formula  symmetry  functional  result
KNaZnCl4  P21/m  r2SCAN+rVV10  nearest neighbours (Zn–Cl) 2.23 Å; nearest neighbours (Na–Cl) 2.78 Å; nearest neighbours (K–Cl) 3.02 Å
Cu2GaBS4  I-4  r²SCAN  mean electron effective mass 0.44 m_e
Y6AsTe5  C2/m  r2SCAN+rVV10  shear modulus 32.6 GPa; Young's modulus 84.0 GPa; Poisson ratio 0.29; density 6.09 g/cm³; hydrostatic bulk modulus 66.1 GPa; universal anisotropy index 2.1
Sb2SeS2  R-3m  r2SCAN+rVV10  distance to the next valence band 0.53 eV
TiCu4ZnAl2  P4/mmm  r²SCAN  absorption of a small sphere in water (400 to 700 nm) 14 μm²/μm³; absorption of a small sphere in water (700 to 1350 nm) 5.2 μm²/μm³
Fe2OF3  Pmn21  r2SCAN+U  Curie Weiss temperature -696 K
BaPdGa  P213  r²SCAN  states at the Fermi level per eV per atom of its element (Ba 5d) 0.62; states at the Fermi level per eV per atom of its element (Pd 4d) 0.20; states at the Fermi level per eV per atom of its element (Ga 4s) 0.060; states at the Fermi level per eV per atom of its element (Ga 4p) 0.85
RbBa2MnCl8  P-1  r2SCAN+U+rVV10  site moments (Mn) 3.78 μB